Computed values

[PBE] RhNiAl2 (P4/mmm), +2.4% uniaxial strain along [001], other dimensions held (remark: without LO-TO splitting): highest phonon wavenumber at q = 0 (without LO–TO splitting) = 360 cm⁻¹
[revPBE] Li2VNbO6 (R3) (remark: doubtful): electron effective mass = 2.65 m₀
[PBEsol] Ni3Cu2Al5 (P4/mmm), -1.5% uniaxial strain along [110] (remark: doubtful: the k-mesh, or the interpolation on it, may be too coarse): DOS near E_F (about ±0.2 eV) = 0.266 states/eV per atom
[PBEsol] CoNiCu2 (P4mm): magnetic moment per atom = 0.51 μB per atom